Computed values

When Ag2 In1 Ta1 [P2/m, No. 10] is calculated with LDA (remark: doubtful: it includes the strain energy of another functional's geometry), the energy of formation is 0.22 eV per atom.
We ran PBEsol on Al1 Ga1 La1 Zn2 [Imm2, No. 44] (remark: without LO-TO splitting) and found that its top optical phonon is 270 cm⁻¹.
When C1 N3 Nb1 Ta3 [Pm, No. 6] is calculated with PBEsol, the density of states within about 0.2 eV of the Fermi level is 0.403 states/eV per atom, the shear modulus (Hill average) is 226.2 GPa, the Young's modulus (Hill average) is 555.8 GPa, the Poisson's ratio (Hill average) is 0.228, the longitudinal speed of sound in a polycrystal is 6.953 km/s and the transverse speed of sound in a polycrystal is 4.125 km/s.
We ran evGW0@r2SCAN on Al1 As1 In1 P1 [Pmm2, No. 25] (+1.5% uniaxial strain along [001], other dimensions held) and found that its calculated band gap is 1.67 eV.